Simulation summary

one S atom on free-standing graphene with a four-atom hole (one C and its three neighbours), at the transition state for passing through / r2SCAN+rVV10 (remark: bonds of the sheet break open; within the noise) / harmonic wavenumber of the guest with the sheet held still (3rd highest mode) 66 cm-1